First-principles data

Within r²SCAN+rVV10, Al₃Hf₂Rh [R3̄m, No. 166] is found to have a net magnetic moment μ of 0.0 Bohr magnetons per atom.
CeNi₂Si₂ [I4/mmm, No. 139] was studied in r²SCAN, where its net magnetic moment μ equals 0.1 Bohr magnetons per atom.
Within GGA-PBE, LaPt [Cmcm, No. 63] is found to have a net magnetic moment μ of 0.0 Bohr magnetons per atom.
AsCaCu [P4/nmm, No. 129] was studied in r²SCAN, where its net magnetic moment μ equals 0.0 Bohr magnetons per atom.